Relaxed structures from a DFT study of interstitial H in amorphous SnO2

They can include metastable forms and reference structures, such as a clean host or a free molecule. Learned potentials proposed many of the starting structures, and made any amorphous part.

A periodic cell (HO104Sn52, charge -1), relaxed in r2SCAN:
157
Lattice="12.5653 0 0 0 12.5653 0 0 0 12.5653" pbc="T T T"
O 8.907 7.96 0.019
Sn 4.534 8.234 0.024
O 10.762 10.464 0.03
O 12.534 0.932 0.107
Sn 4.595 12.137 0.123
O 4.548 6.214 0.185
O 6.416 8.919 0.212
O 7.31 5.588 0.255
Sn 0.953 7.125 0.338
Sn 8.175 2.216 0.497
Sn 1.948 1.445 0.599
O 3.792 10.164 0.576
Sn 0.095 10.296 0.728
O 1.817 3.487 0.772
O 9.727 0.772 1.015
Sn 10.336 4.615 1.037
O 8.202 10.913 1.037
O 12.123 5.708 1.182
O 3.855 1.388 1.315
Sn 7.928 8.834 1.611
O 2.096 5.968 1.653
O 1.091 8.753 1.679
O 6.969 1.275 1.838
O 11.623 3.226 1.754
O 8.593 3.74 1.805
Sn 11.501 1.167 1.925
O 1.69 11.24 1.882
O 5.254 11.942 2.002
O 5.531 4.685 2.06
O 4.144 8.018 2.069
Sn 0.726 4.455 2.178
Sn 4.037 6.003 2.291
O 9.641 6.056 2.326
O 11.72 11.465 2.306
O 0.986 1.226 2.412
Sn 7.492 5.391 2.361
Sn 2.84 9.575 2.375
Sn 7.252 11.923 2.535
O 7.107 7.31 2.63
O 9.843 8.967 2.557
Sn 4.999 1.301 2.999
O 7.089 9.981 3.155
O 9.03 11.976 3.536
Sn 10.546 7.304 3.623
Sn 10.503 10.61 3.632
Sn 1.788 12.372 3.553
O 12.459 6.794 3.734
O 1.216 3.635 3.838
O 11.169 1.374 3.857
O 3.286 10.907 3.898
O 3.068 5.652 4.03
O 6.296 0.192 4.207
O 3.246 1.028 4.164
O 2.367 8.562 4.184
O 8.027 4.996 4.295
O 8.29 2.192 4.438
O 5.33 2.745 4.377
H 4.837 9.234 4.428
O 10.957 4.164 4.585
Sn 9.607 0.771 4.943
O 5.655 5.765 4.922
O 11.048 9.103 4.851
O 0.859 11.203 4.944
Sn 1.524 6.896 4.974
O 9.036 7.455 4.99
Sn 6.351 9.643 5.051
Sn 0.051 3.434 5.394
Sn 9.201 3.783 5.405
O 10.798 11.751 5.399
Sn 6.584 1.716 5.623
Sn 2.485 10.076 5.606
O 0.929 1.264 5.715
Sn 4.115 4.891 5.714
O 8.203 10.144 5.734
Sn 7.424 6.285 5.756
O 0.567 5.462 6.023
O 2.767 3.444 6.122
Sn 3.019 1.483 6.202
O 6.421 8.017 6.258
O 10.13 2.228 6.418
O 3.049 6.542 6.388
Sn 9.66 8.871 6.373
O 8.158 0.457 6.523
O 1.333 8.599 6.524
O 6.001 11.065 6.481
Sn 12.466 12.24 6.459
O 4.949 1.039 6.659
O 7.4 3.304 6.688
O 9.261 5.358 6.656
O 2.816 11.996 6.673
O 3.827 9.599 7.024
O 0.013 3.284 7.348
O 11.152 7.758 7.375
O 4.799 4.452 7.588
Sn 7.734 11.267 7.63
O 6.908 5.89 7.708
O 8.534 7.783 7.687
O 12.423 10.67 7.717
Sn 4.555 11.642 7.735
O 9.606 10.297 7.774
O 11.198 0.332 7.872
Sn 3.012 7.868 7.903
Sn 0.593 5.058 8.011
Sn 9.466 1.484 8.177
Sn 9.862 6.396 8.309
Sn 6.5 7.796 8.349
Sn 0.14 8.723 8.289
O 3.08 1.703 8.433
O 1.172 6.916 8.493
Sn 6.996 4.091 8.604
O 6.207 12.401 8.744
O 4.629 7.324 8.788
O 6.705 9.826 8.773
Sn 3.81 3.515 8.986
O 11.439 5.327 9.031
Sn 10.809 11.271 9.048
O 8.889 12.3 9.005
O 1.964 9.157 9.143
O 7.981 2.336 9.213
O 1.978 4.291 9.24
O 5.615 2.774 9.335
O 8.903 4.923 9.437
O 10.708 2.342 9.518
O 3.467 11.4 9.494
O 0.805 0.343 9.617
O 11.463 9.482 9.789
Sn 2.732 0.594 10.123
O 9.685 7.397 10.107
Sn 6.497 1.171 10.293
O 6.594 5.201 10.354
O 6.994 7.798 10.353
Sn 10.518 4.109 10.475
Sn 12.139 1.407 10.704
O 4.626 9.242 10.807
O 10.827 12.383 10.761
Sn 6.724 9.779 10.873
Sn 2.659 9.86 10.881
O 8.774 10.259 10.911
O 3.857 4.163 11.002
O 4.633 0.967 11.056
O 12.354 3.429 11.102
O 2.013 2.151 11.201
Sn 8.228 6.416 11.226
Sn 1.766 4.167 11.337
O 1.041 5.938 11.348
Sn 10.344 8.805 11.407
O 0.946 10.536 11.532
O 8.061 0.778 11.575
O 6.152 11.554 11.553
O 10.075 5.581 11.842
O 6.528 2.835 12.036
Sn 5.623 4.628 12.015
O 2.563 8.111 11.99
O 9.788 3.094 12.131
Sn 9.333 11.847 12.145
O 2.657 12.377 12.091
O 11.997 8.31 12.415

A periodic cell (HO104Sn52, charge -1), relaxed in HSE06:
157
Lattice="12.5653 0 0 0 12.5653 0 0 0 12.5653" pbc="T T T"
O 8.917 7.978 0.023
Sn 4.525 8.238 0.042
O 12.543 0.947 0.084
Sn 4.603 12.116 0.115
O 4.552 6.218 0.188
O 6.416 8.891 0.21
O 7.292 5.624 0.278
Sn 0.948 7.11 0.336
Sn 8.168 2.214 0.49
Sn 1.957 1.431 0.579
O 3.802 10.154 0.616
Sn 0.082 10.261 0.723
O 1.805 3.464 0.756
O 9.74 0.759 0.975
Sn 10.322 4.614 1.044
O 8.211 10.908 1.042
O 12.118 5.697 1.19
O 3.84 1.348 1.328
O 2.087 5.937 1.644
Sn 7.925 8.842 1.615
O 11.61 3.219 1.736
O 1.081 8.729 1.668
O 7.006 1.258 1.84
O 8.576 3.758 1.781
Sn 11.5 1.159 1.891
O 1.667 11.203 1.878
O 5.283 11.952 1.98
Sn 0.716 4.421 2.144
O 5.528 4.74 2.108
O 4.117 8.001 2.075
Sn 4.01 6 2.294
O 9.652 6.043 2.346
O 11.708 11.426 2.283
O 0.985 1.192 2.38
Sn 7.486 5.399 2.377
Sn 2.82 9.557 2.369
Sn 7.266 11.915 2.536
O 7.151 7.319 2.643
O 9.833 8.973 2.571
Sn 5.005 1.26 2.992
O 7.086 9.982 3.158
Sn 1.802 12.354 3.516
Sn 10.516 7.323 3.631
Sn 10.508 10.619 3.635
O 9.028 11.957 3.554
O 11.136 1.337 3.8
O 1.192 3.65 3.819
O 12.416 6.838 3.788
O 3.276 10.891 3.876
O 3.057 5.702 4.045
O 6.311 0.173 4.197
O 3.238 1.004 4.153
O 2.329 8.585 4.18
O 5.355 2.694 4.331
O 8.034 4.994 4.307
H 4.84 9.242 4.443
O 8.304 2.199 4.452
O 10.978 4.12 4.637
Sn 9.608 0.774 4.933
O 11.003 9.127 4.865
O 0.879 11.251 4.945
O 5.657 5.721 4.971
Sn 1.501 6.93 4.975
O 9.04 7.435 5.017
Sn 6.355 9.635 5.058
Sn 0.107 3.481 5.424
Sn 9.21 3.779 5.422
O 10.817 11.779 5.392
Sn 6.593 1.713 5.603
Sn 2.474 10.094 5.593
Sn 4.071 4.947 5.746
O 0.925 1.297 5.771
Sn 7.417 6.257 5.775
O 8.185 10.128 5.754
O 0.611 5.48 6.045
O 2.772 3.438 6.056
Sn 3.026 1.489 6.178
O 6.446 8.003 6.258
O 10.11 2.206 6.428
O 3.038 6.606 6.378
Sn 9.64 8.857 6.385
O 8.148 0.443 6.505
O 1.313 8.629 6.513
O 5.99 11.043 6.501
Sn 12.465 12.265 6.459
O 4.952 1.046 6.634
O 7.395 3.296 6.693
O 9.247 5.354 6.666
O 2.832 12.019 6.658
O 3.795 9.621 7.005
O 0.015 3.335 7.364
O 11.14 7.763 7.392
O 4.73 4.49 7.597
Sn 7.725 11.265 7.622
O 6.898 5.88 7.727
O 8.539 7.77 7.712
O 12.422 10.689 7.711
Sn 4.551 11.675 7.72
O 9.601 10.297 7.759
O 11.205 0.33 7.885
Sn 3.011 7.907 7.895
Sn 0.596 5.087 8.043
Sn 9.47 1.467 8.176
Sn 9.864 6.385 8.319
Sn 6.513 7.798 8.348
Sn 0.134 8.741 8.267
O 3.119 1.72 8.444
O 1.173 6.946 8.481
Sn 7.054 4.089 8.614
O 6.2 12.406 8.738
O 4.634 7.386 8.765
O 6.732 9.82 8.783
Sn 3.824 3.527 9.004
Sn 10.796 11.263 9.029
O 8.887 12.289 8.981
O 11.447 5.345 9.057
O 1.953 9.167 9.139
O 7.981 2.306 9.198
O 1.987 4.301 9.245
O 5.642 2.821 9.347
O 8.942 4.87 9.39
O 10.691 2.328 9.53
O 3.469 11.412 9.471
O 0.829 0.373 9.635
O 11.45 9.481 9.769
Sn 2.755 0.6 10.118
O 9.677 7.375 10.125
Sn 6.5 1.179 10.267
O 6.67 5.203 10.376
O 6.991 7.799 10.354
Sn 10.522 4.096 10.48
Sn 12.121 1.39 10.69
O 10.813 12.37 10.74
O 4.605 9.249 10.835
Sn 2.649 9.843 10.874
Sn 6.718 9.764 10.875
O 8.763 10.251 10.92
O 3.873 4.19 10.997
O 4.665 0.95 11.052
O 12.366 3.404 11.07
O 2.08 2.157 11.208
Sn 1.774 4.15 11.328
Sn 8.225 6.446 11.268
O 1.054 5.913 11.37
Sn 10.345 8.807 11.395
O 8.031 0.77 11.574
O 0.965 10.527 11.556
O 6.145 11.514 11.566
O 10.045 5.554 11.845
Sn 5.64 4.655 12.001
O 2.557 8.112 12.004
O 6.524 2.867 12.065
O 9.786 3.09 12.134
Sn 9.322 11.838 12.133
O 2.683 12.37 12.074
O 11.998 8.298 12.395
O 10.767 10.46 12.563
